amorphous Si3N4 (4.3 NH2 and 4.3 NH per nm²) with MoOF4 chemisorbed at a surface N-H site as N-MoOF3* after loss of HF, reaction MoOF3* + H2 → MoHOF2* + HF, 1.16 nm² cell by HSE06-D3(BJ)//r2SCAN+rVV10 (remark: not checked against measurements; an unconfirmed saddle; its edge-sharing tetrahedra may be unusually reactive; one patch of a glass that a learned potential made; the slab has a lower form) => activation barrier (from the adsorbed state) 1.48 eV, transition-state energy (relative to the separated reactants) 1.38 eV
elementary step CH3OH* → CH2OH* + H* on F-covered Ir(111) with 3.9 preadsorbed F atoms per nm², 1.03 nm² cell by rev-vdW-DF2 (remark: this method missed its lab check on clean surfaces' barriers; any barrier to entering the layer is left out) => energy of the transition state relative to the gas-phase reactant -0.75 eV
amorphous InGaZnO4 of low density (5.53 g/cm³), O atom (bonded to 3 In and 1 Zn; 3.80 Å from the defect) at interstitial H (charge +1; as a hydroxyl; nearest metals In at 2.6 Å, In at 2.6 Å, Zn at 2.8 Å, Ga at 3.0 Å and Ga at 3.0 Å) by LAK on r2SCAN geometries (remark: such values missed their lab check; a learned potential made the glass) => quadrupole coupling C_Q of ¹⁷O -1.23 MHz
hafnium adatom on ruthenium (0001) by RPBE (remark: the same calculation in r2SCAN+rVV10 missed its lab check on barriers) => hopping diffusion barrier in the easiest direction 0.363 eV
free pair of neutral zinc and bismuth atoms, lowest electronic state found, relative to the separate atoms by scalar-relativistic PBE0 (remark: not checked against measurements; lacks spin-orbit coupling, which matters here) => interaction energy (1.8 Å apart) 6.201 eV, interaction energy (2 Å apart) 2.411 eV, interaction energy (2.2 Å apart) 0.833 eV, interaction energy (2.4 Å apart) 0.247 eV, interaction energy (2.6 Å apart) -0.129 eV, interaction energy (2.8 Å apart) -0.244 eV
free pair of neutral strontium and molybdenum atoms, lowest electronic state found, classical scattering by the repulsive part of the potential, by centre-of-mass energy by scalar-relativistic ωB97M-V (remark: not checked against measurements) => momentum-transfer cross section (at 100 eV) 4.81 Å², momentum-transfer cross section (at 300 eV) 3.07 Å², momentum-transfer cross section (at 1000 eV) 1.67 Å², momentum-transfer cross section (at 3000 eV) 0.866 Å²
system of two uncharged Zr atoms in free space, lowest electronic state found, head-on collision, by centre-of-mass energy by scalar-relativistic ωB97M-V (remark: not checked against measurements) => distance of closest approach (at 1 eV) 1.811 Å, distance of closest approach (at 3 eV) 1.732 Å, distance of closest approach (at 10 eV) 1.588 Å, distance of closest approach (at 30 eV) 1.399 Å, distance of closest approach (at 100 eV) 1.148 Å, distance of closest approach (at 300 eV) 0.907 Å
short-circuited thin-film capacitor of (001)-oriented P4mm BaTiO3 contacted by the RuO2 planes of two SrRuO3(001) electrodes, 17 cation planes thick, ending in BaO, cubic perovskite SrRuO3 strained to fit the film, abrupt single-domain model, with Ca in place of all the outermost cations at its top interface by RPBE on r2SCAN+rVV10 geometries (remark: not checked against measurements) => energy difference between the polarities (polarized up minus down) -0.06 J/m²
amorphous SiO2 of ordinary density, built by bond switching, reaction Si-O + H2O → Si-OH + H-O of one molecule with one Si-O bond, at one 1.61 Å bond picked as typical, with the attacked Si bonded to 4 O, and the leaving O to 2 Si at an angle of 166° to the bond by transition-state theory on r2SCAN+rVV10 (remark: not checked against measurements; the glass is a bond-switching model; the highest of 2 saddles; rough, as the saddle's unstable mode wasn't resolved; the attacked bond doesn't fully break; a higher saddle may lie on the way; no tunnelling or back reaction) => log10 of the prefactor in s⁻¹ (including the zero-point term, 25 °C) 10.9, log10 of the rate constant in s⁻¹ (once the molecule is beside the bond, 400 °C) -3.6, log10 of the rate per bond in s⁻¹ (in equilibrium with the gas at 1 bar, 400 °C) -7.0, log10 of the prefactor in s⁻¹ (including the zero-point term, 400 °C) 10.7, log10 of the rate constant in s⁻¹ (once the molecule is beside the bond, 900 °C) 2.4, log10 of the rate per bond in s⁻¹ (in equilibrium with the gas at 1 bar, 900 °C) -1.9
reaction Mo((CH3)3CN)2(N(CH3)2)2(g) + 4 SiH2I2(g) → MoSi2(s) + 2 CH3C(CH2)CH3(g) + 2 SiI4(g) + 2 CH3NCH2(g) + 6 H2(g) + N2(g) by ωB97M-V with measured sublimation enthalpies and rev-vdW-DF2's formation energy of the solid (remark: this method missed its lab check) => reaction enthalpy at 298 K 0.07 eV
a Ge dangling bond (backed by three Si) near the interface of SiO2 on relaxed Si0.75Ge0.25(001), 0.5 Å into the Si0.75Ge0.25 from interface 2, total charge 0, reaction: Ge• + H2 → Ge-H + H by HISS (remark: one path at one site in one model; the released atom ends up bonded, not free; the same calculation in HSE06 missed its lab check) => energy of the transition state relative to the neutral dangling bond alone and H2 in the gas 1.19 eV, energy of the final state relative to the neutral dangling bond alone and H2 in the gas 0.04 eV, reaction energy from separated reactants to separated products 1.16 eV
reaction MoH2(Cp)* → MoH2* + (Cp)* on Mo(111) by harmonic transition-state theory on RPBE//rev-vdW-DF2 => log10 of the forward rate constant in s⁻¹ (200 °C) 0.7, log10 of the forward rate constant in s⁻¹ (300 °C) 2.7, log10 of the forward rate constant in s⁻¹ (400 °C) 4.2, log10 of the backward rate constant in s⁻¹ (300 °C, per site at unit coverages) 3.9
3C-SiC (F-43m), P on Si's site, with the pure elements as reservoirs by DFT-HSE06 (remark: not checked against measurements) => formation energy with Fermi level in mid gap 0.32 eV, most stable charge with Fermi level in mid gap 1 e, formation energy with Fermi level at valence band top (charge +1) -0.80 eV
RuCpEt(CO)2 adsorbed on Si0.5Ge0.5(100)-(2×1), with one H on each dimer atom, coverage 0.82 per nm², intact by r2SCAN+rVV10 (remark: one random arrangement of the alloy) => deformation energy of the surface 0.01 eV, deformation energy of the adsorbate 0.01 eV, interaction energy of the deformed adsorbate and surface -0.54 eV, nonlocal dispersion term of the adsorption energy -0.44 eV
gas-phase dissociative ionization e⁻ + GeMe4 → GeMe3⁺ + CH3 + 2 e⁻ by PBE0-D3(BJ)//ωB97X-D3(BJ) (remark: not checked against measurements) => thermochemical threshold energy at 0 K 9.61 eV
reaction Ir(Me-amd)(CO)2* → Ir(Me-amd)(CO)* + CO* on Al/Ir-terminated IrAl(110), Me-amd: N,N'-dimethylacetamidinate by harmonic transition-state theory on rev-vdW-DF2 (remark: this method missed its lab check on barriers) => log10 of the forward rate constant in s⁻¹ (200 °C) 9.9, log10 of the forward rate constant in s⁻¹ (300 °C) 10.6, log10 of the forward rate constant in s⁻¹ (400 °C) 11.1, log10 of the backward rate constant in s⁻¹ (300 °C, per site at unit coverages) 3.3, log10 of the reaction probability per collision from the gas (300 °C) 0.0
Gd-substituted m-phase ZrO2 (P21/c) with a Gd cation fraction of 6.25% and a compensating O-vacancy fraction of 1.56%, clamped to the polar phase's (111) plane at +1% biaxial strain, in its own lowest orientation, one quasi-random Zr30Gd2O63 cell by DFT-PBEsol (remark: not checked against measurements) => mean static permittivity (at fixed strain) 21.8, static permittivity normal to the film (at fixed strain, with its long axis at about 55° to the film's normal, its twofold axis at about 55° to the film's normal and the normal within its obtuse angle) 22.7, mean optical permittivity 5.42, lowest principal static permittivity (at fixed strain) 19.2, middle principal static permittivity (at fixed strain) 22.4, highest principal static permittivity (at fixed strain) 23.7
an O vacancy with added N near the interface of amorphous Al2O3 on amorphous InGaZn4O7, 0.2 Å into the amorphous Al2O3 from interface 1 by DFT-HSE06 (remark: one site in one model) => net spin moment (charge state +3) 2 μB, length of the N atom's shortest bond, to O (charge state +3) 1.236 Å, intrinsic atomic orbital (IAO) charge of the N atom (charge state +3) -0.12 e, largest Hirshfeld spin of one atom, on N (charge state +3) 1.05 μB
cyclo[CH(SiCl3)CHCHCHCH]/C54-TiSi2(111), Si-terminated by rev-vdW-DF2 => shortest bond from adsorbate C to surface Si 1.98 Å, longest Cl-Si bond length within the adsorbate 2.06 Å, Si-C bond length within the adsorbate 1.88 Å, longest C-C bond length within the adsorbate 1.55 Å
anatase TiO2 with 6 Hf for Ti in 8 formula units, one quasi-random cell, stress-free, space group C2/m by DFT (LDA) (remark: not checked against measurements) => computed band gap 2.90 eV
amorphous InGaO_x (In/Ga = 1/5), In atom (neighbours O at 2.09, 2.12, 2.16, 2.19 and 2.29 Å; nearest metal Ga at 3.05 Å; 5.21 Å from the defect) at an O vacancy holding one H (charge 0; as H on metal; the missing O was bonded to 3 Ga; nearest metals Ga at 1.8 Å, Ga at 2.0 Å, Ga at 2.7 Å, Ga at 3.1 Å and Ga at 3.4 Å) by DFT-r2SCAN (remark: not checked against measurements; a learned potential made the glass; this method's Ga and In couplings were 30 to 70% too small in two measured radicals; the isotropic part lacks core polarization; this form is never the stable one in HSE06) => isotropic ¹¹⁵In hyperfine coupling 82.1 MHz, principal ¹¹⁵In hyperfine value (smallest in size) 81.3 MHz, principal ¹¹⁵In hyperfine value (middle in size) 81.6 MHz, principal ¹¹⁵In hyperfine value (largest in size) 83.5 MHz
amorphous oxide with a metal composition of In:Ga:Zn = 3:1:2, In atom (bonded to 5 O at 2.06 to 2.31 Å), defect-free, quenched sample 5 by r2SCAN with semicore states (remark: such values missed their lab check, which had only other elements; a learned potential made the glass; the sign means little, as η is near 1) => quadrupole coupling C_Q of ¹¹⁵In 142 MHz
amorphous oxide with a metal composition of In:Ga:Zn = 3:1:1, Ga atom (bonded to 4 O; 1.92 Å from the defect) at an O vacancy (charge +2; the missing O was bonded to 2 In and 1 Ga; nearest metals Ga at 1.9 Å, In at 2.2 Å, In at 2.2 Å, In at 3.4 Å and In at 3.8 Å) by LAK on r2SCAN geometries (remark: such values missed their lab check; a learned potential made the glass; includes a lasting rearrangement of the glass; the sign means little, as η is near 1) => quadrupole coupling C_Q of ⁷¹Ga 16.8 MHz
HfN (No. 225), Li_i by RPBE on r2SCAN geometries (remark: not checked against measurements) => solution energy (against bulk Li) 4.60 eV